Computed values

Formula & Symmetry & Method & Result \\
\hline
Ba4NiGa3 & Pmm2 & r2SCAN & Ba 5p PDOS per atom integrated over occupied states 6.0; EF-referenced center of mass of the occupied Ba 5p partial DOS -14.22 eV; Ni 3d PDOS per atom integrated over occupied states 9.0; EF-referenced center of mass of the occupied Ni 3d partial DOS -1.48 eV; Ga 4s PDOS per atom integrated over occupied states 1.4; EF-referenced center of mass of the occupied Ga 4s partial DOS -6.08 eV \\
Hf4C2As & No. 63 & r2SCAN & Hf 5d PDOS per atom integrated over occupied states 3.0; C 2p PDOS per atom integrated over occupied states 3.4; EF-referenced center of mass of the occupied C 2p partial DOS -3.59 eV; As 4s PDOS per atom integrated over occupied states 1.4; EF-referenced center of mass of the occupied As 4s partial DOS -12.37 eV; As 4p PDOS per atom integrated over occupied states 3.7 \\
Na8I3Br4 & No. 12 & r2SCAN+rVV10 & I 5p PDOS per atom integrated over occupied states 5.7; EF-referenced center of mass of the occupied I 5p partial DOS -4.82 eV; Br 4p PDOS per atom integrated over occupied states 5.7; EF-referenced center of mass of the occupied Br 4p partial DOS -5.17 eV \\
BaCu5GaP2 & No. 123 & r2SCAN & Ba 5p PDOS per atom integrated over occupied states 6.0; EF-referenced center of mass of the occupied Ba 5p partial DOS -13.88 eV; Cu 3d PDOS per atom integrated over occupied states 9.7; EF-referenced center of mass of the occupied Cu 3d partial DOS -3.53 eV; Ga 4s PDOS per atom integrated over occupied states 1.4; EF-referenced center of mass of the occupied Ga 4s partial DOS -7.07 eV \\
ScRu2Ga & No. 123 & r2SCAN & Sc 3d PDOS per atom integrated over occupied states 1.8; EF-referenced center of mass of the occupied Sc 3d partial DOS -2.26 eV; Ru 4d PDOS per atom integrated over occupied states 7.5; EF-referenced center of mass of the occupied Ru 4d partial DOS -1.90 eV; Ga 4s PDOS per atom integrated over occupied states 1.0; EF-referenced center of mass of the occupied Ga 4s partial DOS -7.06 eV \\
TlHg2Br5 & No. 63 & r2SCAN+rVV10 & Tl 6s PDOS per atom integrated over occupied states 2.0; centroid of the occupied Tl 6s PDOS (E_VBM = 0) -3.51 eV; Tl 6p PDOS per atom integrated over occupied states 0.8; Hg 5d PDOS per atom integrated over occupied states 9.9; centroid of the occupied Hg 5d PDOS (E_VBM = 0) -5.79 eV; Br 4p PDOS per atom integrated over occupied states 5.5 \\
Sc2Pd2Zn3 & No. 12 & r2SCAN & Sc 3d PDOS per atom integrated over occupied states 1.9; EF-referenced center of mass of the occupied Sc 3d partial DOS -2.05 eV; Pd 4d PDOS per atom integrated over occupied states 9.4; EF-referenced center of mass of the occupied Pd 4d partial DOS -3.67 eV; Zn 3d PDOS per atom integrated over occupied states 10; EF-referenced center of mass of the occupied Zn 3d partial DOS -7.42 eV \\
Sr2GaGe6 & No. 12 & r2SCAN & Ge 4p PDOS per atom integrated over occupied states 2.9; EF-referenced center of mass of the occupied Ge 4p partial DOS -3.00 eV \\
Ca2Ni3GaAs4 & P-4m2 & r2SCAN & Ni 3d PDOS per atom integrated over occupied states 8.9; EF-referenced center of mass of the occupied Ni 3d partial DOS -2.09 eV; Ga 4s PDOS per atom integrated over occupied states 1.2; EF-referenced center of mass of the occupied Ga 4s partial DOS -7.68 eV; Ga 4p PDOS per atom integrated over occupied states 2.2; As 4s PDOS per atom integrated over occupied states 1.7 \\
ErFe4B & No. 191 & r2SCAN & Er 5d PDOS per atom integrated over occupied states 2.3; EF-referenced center of mass of the occupied Er 5d partial DOS -2.62 eV; Fe 3d PDOS per atom integrated over occupied states 6.7; EF-referenced center of mass of the occupied Fe 3d partial DOS -2.57 eV; B 2p PDOS per atom integrated over occupied states 2.8; EF-referenced center of mass of the occupied B 2p partial DOS -3.92 eV \\
CdC10N2H8I2 & Cmmm & r2SCAN+rVV10 & N 2p PDOS per atom integrated over occupied states 3.5; centroid of the occupied N 2p PDOS (E_VBM = 0) -4.76 eV; H 1s PDOS per atom integrated over occupied states 0.7; centroid of the occupied H 1s PDOS (E_VBM = 0) -6.36 eV; Cd 4d PDOS per atom integrated over occupied states 10; centroid of the occupied Cd 4d PDOS (E_VBM = 0) -7.50 eV \\
Ca3CuAl4 & No. 59 & r2SCAN & Cu 3d PDOS per atom integrated over occupied states 9.8; EF-referenced center of mass of the occupied Cu 3d partial DOS -3.30 eV; Al 3p PDOS per atom integrated over occupied states 2.8; EF-referenced center of mass of the occupied Al 3p partial DOS -2.12 eV \\
V2Rh3Ir3 & No. 47 & r2SCAN & V 3d PDOS per atom integrated over occupied states 3.8; EF-referenced center of mass of the occupied V 3d partial DOS -2.61 eV; Rh 4d PDOS per atom integrated over occupied states 8.2; EF-referenced center of mass of the occupied Rh 4d partial DOS -3.36 eV; Ir 5d PDOS per atom integrated over occupied states 7.9; EF-referenced center of mass of the occupied Ir 5d partial DOS -3.66 eV \\
KCaAlF6 & Imma & r2SCAN & K 3p PDOS per atom integrated over occupied states 6.0; centroid of the occupied K 3p PDOS (E_VBM = 0) -9.30 eV; Al 3p PDOS per atom integrated over occupied states 0.5; centroid of the occupied Al 3p PDOS (E_VBM = 0) -3.28 eV; F 2p PDOS per atom integrated over occupied states 5.7; centroid of the occupied F 2p PDOS (E_VBM = 0) -1.52 eV \\
Ti4Cu2In5 & No. 10 & r2SCAN & In 5p PDOS per atom integrated over occupied states 2.3; EF-referenced center of mass of the occupied In 5p partial DOS -3.22 eV \\
Ag2NiSnF8 & No. 10 & r2SCAN+U & Sn 5p PDOS per atom integrated over occupied states 0.7; centroid of the occupied Sn 5p PDOS (E_VBM = 0) -6.25 eV; F 2p PDOS per atom integrated over occupied states 5.7; centroid of the occupied F 2p PDOS (E_VBM = 0) -4.52 eV \\
Fe8Al2Si & No. 12 & r2SCAN & Fe 3d PDOS per atom integrated over occupied states 6.8; EF-referenced center of mass of the occupied Fe 3d partial DOS -2.62 eV; Al 3p PDOS per atom integrated over occupied states 2.6; EF-referenced center of mass of the occupied Al 3p partial DOS -3.96 eV; Si 3p PDOS per atom integrated over occupied states 3.2; EF-referenced center of mass of the occupied Si 3p partial DOS -4.58 eV \\
KEuFeH6 & No. 216 & r2SCAN & K 3p PDOS per atom integrated over occupied states 6.0; centroid of the occupied K 3p PDOS (E_VBM = 0) -13.92 eV; Eu 5d PDOS per atom integrated over occupied states 1.3; centroid of the occupied Eu 5d PDOS (E_VBM = 0) -3.95 eV; Eu 4f PDOS per atom integrated over occupied states 6.8; centroid of the occupied Eu 4f PDOS (E_VBM = 0) -0.15 eV \\
FeB2O4 & No. 2 & r2SCAN+U & Fe 3d PDOS per atom integrated over occupied states 6.2; centroid of the occupied Fe 3d PDOS (E_VBM = 0) -3.34 eV; B 2p PDOS per atom integrated over occupied states 1.0; centroid of the occupied B 2p PDOS (E_VBM = 0) -7.04 eV; O 2p PDOS per atom integrated over occupied states 5.0; centroid of the occupied O 2p PDOS (E_VBM = 0) -5.00 eV \\
InPoI & No. 14 & r2SCAN+rVV10 & In 5s PDOS per atom integrated over occupied states 1.2; centroid of the occupied In 5s PDOS (E_VBM = 0) -5.09 eV; In 5p PDOS per atom integrated over occupied states 1.7; Po 6p PDOS per atom integrated over occupied states 4.1; centroid of the occupied Po 6p PDOS (E_VBM = 0) -1.86 eV; I 5p PDOS per atom integrated over occupied states 5.3 \\
Ba5Pb2I2 & No. 64 & r2SCAN+rVV10 & Ba 5p PDOS per atom integrated over occupied states 6.0; centroid of the occupied Ba 5p PDOS (E_VBM = 0) -14.58 eV; Pb 6s PDOS per atom integrated over occupied states 1.8; centroid of the occupied Pb 6s PDOS (E_VBM = 0) -7.87 eV; Pb 6p PDOS per atom integrated over occupied states 4.4; centroid of the occupied Pb 6p PDOS (E_VBM = 0) -1.04 eV \\
Mo3P2 & No. 62 & r2SCAN & Mo 4d PDOS per atom integrated over occupied states 5.4; EF-referenced center of mass of the occupied Mo 4d partial DOS -2.92 eV; P 3p PDOS per atom integrated over occupied states 3.4; EF-referenced center of mass of the occupied P 3p partial DOS -4.99 eV \\
Na2PdPtO4 & P2/m & r2SCAN & Pd 4d PDOS per atom integrated over occupied states 8.6; centroid of the occupied Pd 4d PDOS (E_VBM = 0) -2.20 eV; Pt 5d PDOS per atom integrated over occupied states 7.7; centroid of the occupied Pt 5d PDOS (E_VBM = 0) -3.88 eV; O 2p PDOS per atom integrated over occupied states 5.0; centroid of the occupied O 2p PDOS (E_VBM = 0) -3.86 eV \\
Ga4SnTe7 & No. 7 & r2SCAN+rVV10 & Ga 4s PDOS per atom integrated over occupied states 1.2; centroid of the occupied Ga 4s PDOS (E_VBM = 0) -6.89 eV; Ga 4p PDOS per atom integrated over occupied states 1.9; Sn 5s PDOS per atom integrated over occupied states 1.9; centroid of the occupied Sn 5s PDOS (E_VBM = 0) -5.70 eV; Sn 5p PDOS per atom integrated over occupied states 1.9 \\
C8H7FO2 & No. 14 & r2SCAN+rVV10 & F 2p PDOS per atom integrated over occupied states 5.3; centroid of the occupied F 2p PDOS (E_VBM = 0) -6.37 eV \\
CsH & No. 63 & r2SCAN+rVV10 & Cs 5p PDOS per atom integrated over occupied states 6.0; centroid of the occupied Cs 5p PDOS (E_VBM = 0) -8.47 eV; H 1s PDOS per atom integrated over occupied states 1.6; centroid of the occupied H 1s PDOS (E_VBM = 0) -0.61 eV \\
Zr3NiRh2Al3 & No. 189 & r2SCAN & Zr 4d PDOS per atom integrated over occupied states 3.0; EF-referenced center of mass of the occupied Zr 4d partial DOS -2.49 eV; Ni 3d PDOS per atom integrated over occupied states 8.9; EF-referenced center of mass of the occupied Ni 3d partial DOS -2.27 eV; Rh 4d PDOS per atom integrated over occupied states 8.3; EF-referenced center of mass of the occupied Rh 4d partial DOS -3.11 eV \\
CaZn(CO3)2 & No. 148 & r2SCAN & Zn 3d PDOS per atom integrated over occupied states 10; centroid of the occupied Zn 3d PDOS (E_VBM = 0) -4.04 eV; C 2p PDOS per atom integrated over occupied states 1.4; centroid of the occupied C 2p PDOS (E_VBM = 0) -6.26 eV; O 2p PDOS per atom integrated over occupied states 4.9; centroid of the occupied O 2p PDOS (E_VBM = 0) -3.38 eV \\
BaMgVF7 & No. 14 & r2SCAN+U & Ba 5p PDOS per atom integrated over occupied states 6.0; centroid of the occupied Ba 5p PDOS (E_VBM = 0) -11.26 eV; V 3d PDOS per atom integrated over occupied states 2.9; centroid of the occupied V 3d PDOS (E_VBM = 0) -2.32 eV; F 2p PDOS per atom integrated over occupied states 5.7; centroid of the occupied F 2p PDOS (E_VBM = 0) -4.57 eV \\
Rb2TlPuCl6 & No. 14 & r2SCAN+U & Pu 5f PDOS per atom integrated over occupied states 5.2; centroid of the occupied Pu 5f PDOS (E_VBM = 0) -0.54 eV; Cl 3p PDOS per atom integrated over occupied states 5.5; centroid of the occupied Cl 3p PDOS (E_VBM = 0) -2.65 eV \\
Ti3Pd4Sb4 & I-42m & r2SCAN & Sb 5p PDOS per atom integrated over occupied states 3.7; centroid of the occupied Sb 5p PDOS (E_VBM = 0) -2.98 eV \\
NaAg2PSe4 & No. 121 & r2SCAN+rVV10 & Ag 4d PDOS per atom integrated over occupied states 9.8; centroid of the occupied Ag 4d PDOS (E_VBM = 0) -3.93 eV; P 3p PDOS per atom integrated over occupied states 3.0; Se 4p PDOS per atom integrated over occupied states 4.6; centroid of the occupied Se 4p PDOS (E_VBM = 0) -3.33 eV \\